Simulation summary

[GGA-PBEsol] Ag2GaAlO4 (P-6m2): lowest optical phonon at the zone centre (negative if imaginary) = 22.19 cm⁻¹, mean electronic relative permittivity = 6.180, mean lattice thermal conductivity at 300 K = 24.68 W/(m K), lattice thermal conductivity across the c axis at 300 K = 26.68 W/(m K), mean lattice thermal conductivity at 300 K with a single isotope of each element = 25.01 W/(m K), long-wavelength refractive index (mean over directions) = 2.486
[DFT-LDA] Cs2ZnF5 (P4/mmm), -2% biaxial strain in the (001) plane: lowest optical phonon at the zone centre (negative if imaginary) = 64.93 cm⁻¹
[GGA-PBEsol] Na2ZnSnSeS3 (Cm): lowest optical phonon at the zone centre (negative if imaginary) = 58.75 cm⁻¹
[r²SCAN] TiNbC2 (Pmm2), on the lattice of WNbC2: lowest optical phonon at the zone centre (negative if imaginary) = -64.37 cm⁻¹
[PBEsol+D3(BJ)] Cd2Al2S2Se3 (P-3m1): lowest optical phonon at the zone centre (negative if imaginary) = 38.05 cm⁻¹
[GGA-PBEsol] TiRuIrAl (F-43m): lowest optical phonon at the zone centre (negative if imaginary) = 215.1 cm⁻¹
[PET-MAD-S 1.6 (machine-learned potential)] Sc2S (P-3m1), +2.4% uniaxial strain along [1-100]: lowest optical phonon at the zone centre (negative if imaginary) = 179.2 cm⁻¹
[r²SCAN] MoMn3Ge2C2 (P3m1): lowest optical phonon at the zone centre (negative if imaginary) = 91.00 cm⁻¹
[r²SCAN] RuCo3Al4 (P4/mmm): lowest optical phonon at the zone centre (negative if imaginary) = 123.0 cm⁻¹
[GGA-PBEsol] TiPtSi (F-43m): lowest optical phonon at the zone centre (negative if imaginary) = 257.2 cm⁻¹, mean lattice thermal conductivity at 300 K = 31.19 W/(m K), mean lattice thermal conductivity at 300 K with a single isotope of each element = 32.69 W/(m K)
[HSE] WPt2 (Immm), -1.5% uniaxial strain along [100]: lowest optical phonon at the zone centre (negative if imaginary) = 113.8 cm⁻¹
[SevenNet-l3i5 (machine-learned potential)] WGe2 (I4/mmm), +2% biaxial strain in the (001) plane: lowest optical phonon at the zone centre (negative if imaginary) = 99.85 cm⁻¹
[HSE] CsKH2I4 (I422), at 1.5 GPa: lowest optical phonon at the zone centre (negative if imaginary) = 17.03 cm⁻¹
[PET-MAD-S 1.6 (machine-learned potential)] Cs2NaCdF6 (Fm-3m), +3.6% biaxial strain in the (001) plane, other dimensions held: lowest optical phonon at the zone centre (negative if imaginary) = 58.77 cm⁻¹
[r²SCAN] NbRh3 (Pm-3m), -2% biaxial strain in the (111) plane: lowest optical phonon at the zone centre (negative if imaginary) = 142.5 cm⁻¹
[PET-MAD-S 1.6+D3(BJ) (machine-learned potential)] In2Al2PAs3 (P-4m2), +2% biaxial strain in the (110) plane: lowest optical phonon at the zone centre (negative if imaginary) = 60.65 cm⁻¹